Simulation summary

With r²SCAN, we obtain for a sheet of MnPdTe2 (R3m) (3 layers) a calculated band gap of 0.0 eV.
Calculations on Ti3Ba3PO8 (P1) (middle pair) with PBEsol (remark: doubtful) yield an interaction energy of the pair (negative for attraction) of -2.875 eV.